Calculated properties

r²SCAN run on CaCuAgGa2 (I-4m2, no. 119) finished: real dielectric function ε1(633 nm) = -13, absorptive part ε2 of the complex permittivity for 633 nm light = 11
r2SCAN+rVV10 shifted to the HSE06 gap run on CsNpTe2 (P6_3/mmc, no. 194) finished: index of refraction at 589 nm for light polarized perpendicular to the c-axis = 3.11, refractive index for 589 nm light polarised parallel to the c-axis = 2.54
r²SCAN run on Pt5In (Cmmm) finished: bulk elastic modulus = 234 GPa
r²SCAN run on Ba2Au3InSn4 (P-4m2) finished: atomic volume = 27.1 Å³ per atom